Crystal  Symmetry  Case  Theory  Remark  Result  measured
In4AlGa3N2As6  Cm, #8  -  DFT (r2SCAN)  -  D_calc 5.566 g/cm³; average nearest-neighbor distance 2.274 Å; length of lattice vector a 11.08 Å; unit-cell parameter b 7.965 Å; lattice parameter c 7.931 Å; angle between the a and c axes of the conventional cell 90.12 degrees  -
ZrIr2Cu  P4/mmm, #123  Au replacing Ir, 25% Au doping  vdW-DF-cx  -  near-Fermi-level density of states (DOS, window half-width ≈ 0.4 eV) 0.297 states/eV per atom  -
SrPd4Si  Pmma, #51  -  OFR2  -  near-Fermi-level density of states (DOS, window half-width ≈ 0.4 eV) 0.352 states/eV per atom  -
Rb2NaIrBr6  P-3m1, #164  (10-10) slab, d_slab = 12.7 Å  DFT (PBEsol)  -  ionization energy 4.81 eV  -
BaRhO6I  P312, #149  -  SevenNet-l3i5 (machine-learned potential)  without LO-TO splitting  highest Γ-point phonon frequency 605 cm-1  -
SnO2 (tin dioxide)  Fd-3m, #227  (001) slab, d_slab = 6.7 Å  DFT (PBEsol)  -  calculated E_gap 1.22 eV  bulk SnO2 (P42/mnm): band gap = 3.54 eV
Sc3AuIn2  P4/mmm, #123  (101) slab, d_slab = 12.7 Å  vdW-DF3-opt1  -  near-Fermi-level density of states (DOS, window half-width ≈ 0.2 eV) 0.772 states/eV per atom  -
Ce3InC  R-3m, #166  Ge replacing In, 1 out of 7  DFT (r2SCAN)  -  near-Fermi-level density of states (DOS, window half-width ≈ 0.4 eV) 1.176 states/eV per atom; DOS spin polarization near E_F 48.38 %; net spin magnetic moment per cell 16.72 Bohr magnetons; largest local spin magnetic moment μ_spin 0.742 Bohr magnetons  -